Calculated properties

hybrid DFT (HSE06) gives nitrogen interstitial close to the amorphous Al₂O₃/amorphous InGaZn₄O₇ interface (1.7 Å into the amorphous InGaZn4O7 from interface 1, bonded to 1 Al + 2 O at charge +3, bonded to 1 O + 3 Zn at charge -1) (remark: one site in one model; not converged with the cell's size; its depth differs with its charge; this method missed its lab check; includes rebonding) a vertical charge transition level above the VBM of amorphous InGaZn₄O₇ (charge +3 → +2) of 2.78 eV, a structural relaxation energy after vertical charging, q = +3 to q = +2 of 1.54 eV and a mass-weighted displacement ΔQ between charge states +3 and +2 of 7.0 amu^½ Å.
hybrid DFT (HSE06) predicts that Ga_Hf near the a-HfO₂/a-InGaZn₄O₇ interface (6.0 Å into the amorphous HfO2 from interface 2, at a site bonded to 6 O) (remark: one site in one model; one charge is only metastable; the glass itself may hold the carrier; involves a charge at which the stack's own anions bond to each other; this method missed its lab check; includes rebonding) has a vertical charge transition level above the VBM of amorphous InGaZn₄O₇ (charge +2 → +1) of 2.97 eV, a structural relaxation energy after vertical charging, q = +2 to q = +1 of 2.90 eV and a mass-weighted displacement ΔQ between charge states +2 and +1 of 23.0 amu^½ Å.